First-principles data

HSE03 run on As8Te3 (C2/m), neutral As vacancy (site 4 of 4), 33-atom cell (remark: doubtful: the average over energy may be far from the value at the Fermi level itself, and can even change the other way) finished: density of states within about 0.4 eV of the Fermi level = 0.245 states/eV per atom